According to r²SCAN, AuGa₂₆As₂₇ (F-43m) has a net spin moment of 0.00 Bohr magnetons per atom.
At the r²SCAN level, the (10-13) facet of LiMgPt₂Al₂ (P-3m1) shows a workfunction of 4.04 eV.
According to r²SCAN, Ti₈NiZn₃ (P4/mmm) has a formation energy per atom of -0.21 eV atom⁻¹.
At the r²SCAN level, the (023) facet of Hf₄NiN₂ (Cmcm) (spin polarisation off) shows a surface energy per unit area of 2.24 J/m².
According to r²SCAN, Mg₂Pd₅Sb (Pbam) has a formation energy per atom of -0.64 eV atom⁻¹.
At the r²SCAN level, NaAsO2NH (R-3) shows a formation energy per atom of -1.01 eV atom⁻¹.
According to r²SCAN, the (10-11) surface of TiNb3O6 (R-3) has a ΔE_ads(CO) at a metal/metalloid cation site of -0.64 eV.
According to r²SCAN, the (010) facet of Sc₃TaN₄ (Cmmm) (remark: on the ScTaN2 side of (010), next to Ta) has an activation barrier Ea for dissociative adsorption of H₂(g) calculated with the r2SCAN functional of 0.496 eV, a r2SCAN activation energy for dissociation of adsorbed H₂ of 0.62 eV and a DFT-r2SCAN transition-state energy for bond cleavage in H₂ of 0.50 eV.
According to DD-r²SCANH, cubic KAlO₂ has an Eg^dir − Eg (DD-r2SCANH) of 0.00 eV.
According to r²SCAN, MoGa2 (Cmcm) has a cell volume per atom of 15.1 A^3/atom.
At the DD-RSH-CAM with spin-orbit coupling level, Cd₄Te₃Se (Pmm2) shows a calculated excess of the smallest direct bandgap over the fundamental bandgap at the DD-RSH-CAM level of 0.00 eV.
At the r²SCAN level, Fe₂Al₃ (I4/mmm) shows a formation energy per atom of -0.20 eV atom⁻¹.
At the r²SCAN level, the Se interstitial (Seᵢ) in alpha-V₂C shows a volume change on inserting one Se atom of 17.0 Å³ and a change in total cell magnetisation on addition of one selenium atom of 0.00 μ_B.
According to r²SCAN+rVV10, Sc₄SbS₃ (C2/m) has a volumetric mass density of 4.27 g cm⁻³, a signed distance to the hull of all other phases (positive above) of 72 meV per atom, an atomization energy per atom of 5.45 eV atom⁻¹ and a DOS(EF) of 0.48 per eV per atom.
According to r²SCAN, a neutral Se vacancy in Ta2Pd3Se8 (Pbam) has a change in total supercell magnetisation on introducing a vacancy of 0.00 μ_B.
According to r²SCAN, a neutral Hf-site vacancy (V_Hf) in Hf₄NiRh (F-43m) (Hf-rich limit) has an E_f of 2.11 eV.